Computed values

Within HSE06+D3(BJ), an O vacancy near the interface of amorphous HfO2 on monolayer WS2 (4.2 Å into the amorphous HfO2 from interface 1, at a site bonded to 3 Hf) (remark: one site in one model; one charge is only metastable; this method missed its lab check; includes rebonding) is found to have a vertical level above valence band of monolayer WS2 (charge 0 to +1) of 1.31 eV, a relaxation energy after the vertical transition from charge 0 to +1 of 0.97 eV and a mass-weighted structural difference between the equilibrium geometries in charge states +1 and 0 of 5.6 amu^½ Å.